Calculated properties

At the r²SCAN+rVV10//rev-vdW-DF2 level, the reaction CH2C* → CH2* + C* on Al-terminated γ-TiAl(110) (remark: the same calculation in rev-vdW-DF2 missed its lab check; the slab's lower magnetic state isn't used) shows an E<sub>TS</sub> − E<sub>IS</sub>, with the adsorbed reactant as initial state of 1.34 eV.
At the RPBE//rev-vdW-DF2 level, cyclopentadiene dehydrogenation (C5H6* → C5H5* + H*) on Hf/N-terminated HfN(100) (remark: the program warned about an electronic state) shows an E<sub>TS</sub> − E<sub>IS</sub>, with the adsorbed reactant as initial state of 0.85 eV and a transition-state level on the energy profile, with the gas-phase reactant as zero of 0.22 eV.
According to optB88-vdW//rev-vdW-DF2, surface decomposition of N(CH<sub>3</sub>)<sub>2</sub>* to CH<sub>3</sub>NCH<sub>2</sub>* + H* on the Si termination of TiSi<sub>2</sub>(111) in the C54 phase (remark: the same calculation in rev-vdW-DF2 missed its lab check) has an E<sub>TS</sub> − E<sub>IS</sub>, with the adsorbed reactant as initial state of 1.29 eV.
At the rev-vdW-DF2 level, Ir(c-CCH<sub>2</sub>CH<sub>2</sub>CHCHCH<sub>2</sub>CH<sub>2</sub>CH)* → Ir* + c-CCH<sub>2</sub>CH<sub>2</sub>CHCHCH<sub>2</sub>CH<sub>2</sub>CH* on Ir(211) (remark: this method missed its lab check; a much lower path may exist) shows an E<sub>TS</sub> − E<sub>IS</sub>, with the adsorbed reactant as initial state of 1.82 eV.